Calculated properties

| formula | space group | system | theory | remark | result |
|---|---|---|---|---|---|
| Cd2Mg3STe4 | R3m | - | r2SCAN+rVV10 | doubtful: it includes the strain energy of another functional's geometry | E_form -0.85 eV atom⁻¹ |
| Rb₃Li₂I₅ | Immm | - | PBEsol | - | mean atomic volume 36.9 Å3/atom |
| Rh₂CuAl₃ | Cmmm | - | PBEsol | without LO-TO splitting | maximum zone-center phonon frequency (no LO-TO splitting) 351 cm-1 |
| AuSiAs | R3m | - | GW (G0W0@r2SCAN) | - | calculated electronic band gap 1.39 eV |
| In₂Ga₂SSe₃ | Pm | (001) plane strained biaxially by -3% | rVV10 | - | ΔE vs. the undeformed cell 13.75 meV atom⁻¹; average in-plane normal stress (+ tensile, − compressive) -2.832 GPa |
| InGa₃P₂Sb₂ | R3m | [11-20]–[1-100] shear strain: +4.5% | r2SCAN | - | ΔE vs. the undeformed cell 5.627 meV atom⁻¹; shearing stress 1.586 GPa |
| Cs₂GeP₂ | Ibam | (100) plane strained biaxially by -3.6% | PET-MAD-S 1.6 (machine-learned potential) | - | minimum optical phonon frequency ω_min at the Γ point (imaginary modes negative) 46.41 cm-1 |
| Cu2SnSiO6 | Pmm2 | - | HSE06+D3(BJ) | not the ground state | E_form -1.51 eV atom⁻¹ |
| Na2HgTe2 | I4/mmm | - | PBEsol | - | m_e* 0.24 mₑ |
| HfPb₂SiO₈ | I-4m2 | - | r2SCAN | - | E_form -1.99 eV atom⁻¹ |
| Pb₃CdSSe₃ | Imm2 | - | r2SCAN+rVV10 | - | calculated minimum direct energy gap 1.372 eV |
| manganous oxide (MnO) | Cmc2₁ | - | SCAN+rVV10 | - | magnetization M 0.00 μB/atom |
| Au3Cu5 | Cmmm | +2.4% biaxial strain in the (001) plane | EAM (force field) | - | mean atomic volume 13.7 Å3/atom |
| RbKZn₂As₂ | P-3m1 | - | PET-OMAD-S (machine-learned potential) | - | minimum optical phonon frequency ω_min at the Γ point (imaginary modes negative) 46.07 cm-1 |
| SrCaMg₄P₂As₂ | Cm | - | rev-vdW-DF2 | - | E_form -1.00 eV atom⁻¹ |
| molybdenum diphosphide (MoP₂) | Cmc2₁ | under biaxial strain of +2% in the (100) plane, other dimensions fixed | r2SCAN | - | mean distance to the closest neighbouring atom 2.294 Å; shortest Mo–neighbor distance in the first coordination shell 2.503 Å; distance from molybdenum to the furthest atom in its first coordination sphere 2.574 Å |
| KNa₂LaI₆ | R3 | (0001) plane strained biaxially by +0.5% | HSE06 | - | calculated minimum direct energy gap 4.635 eV |
| CGe2Si5 | I-42m | +2.25% shear strain between [110] and [001] | HSE06 | - | minimum optical phonon frequency ω_min at the Γ point (imaginary modes negative) 155.3 cm-1 |
| InSc₂Al₂N₅ | Imm2 | - | PBEsol | - | elastic Debye temperature θ_D 548.9 K |
| calcium trisulfide (CaS₃) | Aea2 | (001) plane strained biaxially by -0.75% | r2SCAN | - | ΔE vs. the undeformed cell 0.551 meV atom⁻¹; average in-plane normal stress (+ tensile, − compressive) -0.524 GPa |
| BaCa3Zn4Ge4 | C2/m | -1.6% uniaxial strain along [001] | r2SCAN | - | mean atomic volume 23.0 Å3/atom |
| Fr2NbSeCl5 | I4mm | +1.5% uniaxial strain along [001] | r2SCAN | without LO-TO splitting | maximum zone-center phonon frequency (no LO-TO splitting) 338 cm-1 |
| V₄WC₄ | I4/m | - | PBEsol | without LO-TO splitting | maximum zone-center phonon frequency (no LO-TO splitting) 737 cm-1 |
| GaSiO3 | P-31m | - | MACE-MPA-0+D3(BJ) (machine-learned potential) | - | minimum optical phonon frequency ω_min at the Γ point (imaginary modes negative) 175.6 cm-1 |
| TiNb₂Mo₃ | Amm2 | - | r2SCAN+SOC | - | mean atomic volume 16.5 Å3/atom |
| AuC₂N₃ | Cmcm | under biaxial strain of +2.4% in the (001) plane, other dimensions fixed | DD-RSH-CAM | doubtful: the step to a band edge, which was taken from another method's bands, may not hold here | calculated minimum direct energy gap 4.997 eV |
| MgCrF6 | R-3 | - | r2SCAN+rVV10 | - | magnetization M 0.25 μB/atom |
| PdCu₄Bi | F-43m | using the PdCu₄Sb cell parameters | PET-OMAD-S (machine-learned potential) | - | minimum optical phonon frequency ω_min at the Γ point (imaginary modes negative) 61.13 cm-1 |
| TiAu2 | P4/nmm | - | r2SCAN | - | density ρ 14.28 g/cm³; mean distance to the closest neighbouring atom 2.772 Å; unit cell dimension a 3.381 Å; c-axis lattice parameter 8.991 Å; avg. NN distance at the Au site (12 neighbors) 2.954 Å |
| Nb₄MoC₂N₃ | P-6m2 | - | AM05 | - | electronic density of states near the Fermi level (within about 0.2 eV) 0.343 states/eV per atom |
| Sc₃HfZr₂Ni₆ | C2/m | - | r2SCAN | - | unit cell dimension a 9.030 Å; unit-cell parameter b 6.298 Å; c-axis lattice parameter 7.110 Å; density ρ 7.387 g/cm³; mean distance to the closest neighbouring atom 2.666 Å; lattice angle β of the conventional cell 109.5 degrees |
| ScZrIn | I4mm | - | PBEsol | without LO-TO splitting | maximum zone-center phonon frequency (no LO-TO splitting) 230 cm-1 |